Computed values

rVV10 run on HfSe3TeZr [P-3m1, no. 164] finished: electronic density of states near the Fermi level (within about 0.4 eV) = 0.256 states/eV per atom
rVV10 run on 6R-tantalum(IV) selenide, Bi atom occupying a Se lattice site (site 1 of 4), 1 in 16 (remark: doubtful: the cells may differ in a second way, such as a distortion that only some of them made, so their differences needn't come from the stated change) finished: electronic density of states near the Fermi level (within about 0.4 eV) = 0.588 states/eV per atom
HSE06 run on SrCa8Pd6 [R-3], neutral Pd vacancy, 30-atom cell finished: electronic density of states near the Fermi level (within about 0.4 eV) = 0.405 states/eV per atom
MS-B86bl run on Ca2P3Rh7Sc [I-4m2, no. 119] finished: electronic density of states near the Fermi level (within about 0.4 eV) = 0.592 states/eV per atom
PBEsol run on Ca3SrZn [Cm, no. 8], neutral Ca vacancy defect (site 3 of 6), 30-atom cell finished: electronic density of states near the Fermi level (within about 0.4 eV) = 1.172 states/eV per atom
MGGAC run on MoSi4TaTi2 [Pmm2, no. 25], neutral Mo vacancy defect, 32-atom cell finished: electronic density of states near the Fermi level (within about 0.4 eV) = 0.511 states/eV per atom
OFR2 run on Nb5Si3 (pentaniobium trisilicide) [I4/mcm, no. 140], Sc atom occupying a Nb lattice site (site 3 of 3), 5% Sc finished: electronic density of states near the Fermi level (within about 0.4 eV) = 0.383 states/eV per atom
TM run on LaO4Pd2 [I41/a, no. 88] finished: electronic density of states near the Fermi level (within about 0.4 eV) = 0.559 states/eV per atom
r2SCAN run on Ge3Hf3TiZr2 [Amm2, no. 38] finished: electronic density of states near the Fermi level (within about 0.4 eV) = 0.557 states/eV per atom, mixing enthalpy with respect to P-62m HfTiGe and P-62m HfZrGe = 10.93 meV per atom
HSEsol run on BaCa2Mg [C2/m, no. 12], La atom occupying a Ba lattice site, 1 in 8 finished: electronic density of states near the Fermi level (within about 0.4 eV) = 0.883 states/eV per atom
LDA run on PbO2 (plumbic oxide) [Pnma, no. 62], Sn atom occupying a Pb lattice site, 1 in 8 finished: electronic density of states near the Fermi level (within about 0.4 eV) = 0.470 states/eV per atom
HSE06 run on CaScBi2 [R-3m], Sb substituting for Bi, 1 in 14 finished: electronic density of states near the Fermi level (within about 0.4 eV) = 0.442 states/eV per atom